Nb7TaN8 (space group Pmm2, orthorhombic), +3% uniaxial strain parallel to [010] / r2SCAN / density of states within about 0.4 eV of the Fermi level: 0.165 states/eV per atom / energy relative to the unstrained cell: 16.93 meV/atom / uniaxial stress, positive in tension: 17.51 GPa
spinel Cr2CuSe4 / r2SCAN / density of states within about 0.4 eV of the Fermi level: 0.284 states/eV per atom / spin polarisation near the Fermi level: 52.64 % / largest spin moment on one atom: 2.977 μB; vs experiment: ordered moment = 2.3179 μB (spinel, for Cr, 298 K, B site)